ZnInGaO4 (indium gallium zinc oxide) [R3m, rhombohedral], W dopant on a Ga site (W_Ga), ordered approximant, net defect charge +3 e by r²SCAN → shortest W–O distance around W (×3) 1.83 Å, longitudinal force constant ΦL(W–O) for the 3 O atoms nearest to W 25.8 eV/Å², 4th to 5th shortest W–O interatomic distance 1.92 Å, bond-stretching force constant k between W and its 4th through 5th closest O atoms 12.2 eV/Å²